We ran MS2 on Mo4AlCrN6 [R3] (remark: doubtful: the cell and its end members may not have kept one structure) and found that its formation energy referenced to the R32 phases of Mo2CrN3 and Mo2AlN3 is -6.596 meV per atom.